[DFT (PBEsol)] AlGaBP3 (P3m1), Te on the P site (next to 1 B), on 1 of 27 sublattice sites: calculated widest DOS gap near the Fermi level EF = 0.686 eV, calculated gap between the highest occupied and lowest unoccupied levels = 0.000 eV
[DFT (r2SCAN)] Ga7P3As2Sb2 (Cm), neutral vacant P site (site 2 of 3), supercell size: 42 atoms (remark: doubtful: the moment doesn't fit the electron count, so bands are partly filled on this k-mesh): total magnetization of the cell = 0.555 Bohr magnetons, max. atomic spin moment ms = 0.049 Bohr magnetons
[DFT (PBEsol)] Ga2BN3(100) slab (Imm2), 7.4 Å thick film: valence band maximum below the vacuum level = 5.42 eV
[DFT (r2SCAN)] Pb5Se2Te3 (C2/m): unit cell dimension a = 7.828 Å, length of lattice vector b = 4.518 Å, c-axis lattice parameter = 18.63 Å
[HSEsol] MnAsS4 (C2/m), freestanding sheet, number of layers: 1: electronic density of states near the Fermi level (within about 0.2 eV) = 0.142 states/eV per atom, degree of spin polarisation around EF = -8.48 %, max. atomic spin moment ms = 3.133 Bohr magnetons
[HLE16] ZrCuTlSe3 (Cmcm): calculated bandgap = 0.71 eV
[HSE12s] CoPtNi2Al2 (P4mm): calculated bandgap = 0.00 eV
[AM05] PtSrSb (P-6m2), neutral interstitial H atom, pure-element reservoirs, 24-atom supercell: energy of formation = -0.26 eV
[DFT (r2SCAN)] Sc3In2Al3N8 (R3m), Zr substituting for Sc (site 3 of 3), 16.7% Zr (remark: doubtful): total magnetization of the cell = 0.242 Bohr magnetons, max. atomic spin moment ms = 0.078 Bohr magnetons
[DFT (PBEsol)] ZnAgPtSc(110) slab (F-43m), 4.5 Å thick film: workfunction = 3.91 eV
[DFT (PBEsol)] Bi4GaAl3S8 (P-1): E_f = -0.72 eV/atom
[DFT (r2SCAN)] Li2Cu6ZrTiTe8 (F-43m): E_f = -0.57 eV/atom
[DFT (PBEsol)] BiAuSr (F-43m): electronic density of states near the Fermi level (within about 0.4 eV) = 0.153 states/eV per atom, shear modulus (VRH average) = 21.25 GPa, Hill-averaged Young's modulus = 56.13 GPa, C11 = 87.96 GPa, C12 = 34.22 GPa, C44 = 18.16 GPa
[PET-OMat-S (machine-learned potential)] Ag2YLa (P4/mmm): shear modulus (VRH average) = 20.40 GPa, Hill-averaged Young's modulus = 54.60 GPa, C11 = 75.77 GPa, C12 = 44.44 GPa, C13 = 45.75 GPa, C33 = 83.91 GPa
[DFT (r2SCAN)] KNaTeBr6 (P312), (11-20) surface, 3.7 Å film: surface energy σ = 0.26 J m⁻²
[hybrid DFT (HSE06)] NbTaHf(100) slab (I4mm), 8.4 Å thick film: electronic density of states near the Fermi level (within about 0.2 eV) = 0.863 states/eV per atom